Computed values

SrCaSc₂O₅ (strontium calcium scandium oxide) (#12)
functional: r²SCAN
calculated band-gap energy: 3.44 eV

MgCdSe₂ (magnesium cadmium selenide) (#33)
functional: HSE
calculated band-gap energy: 2.64 eV

BaCu3 (R-3m), no spin
functional: r²SCAN
calculated band-gap energy: 0.00 eV

intermetallic ScNbCu₂Al₂ (#122)
functional: HSE
calculated band-gap energy: 0.00 eV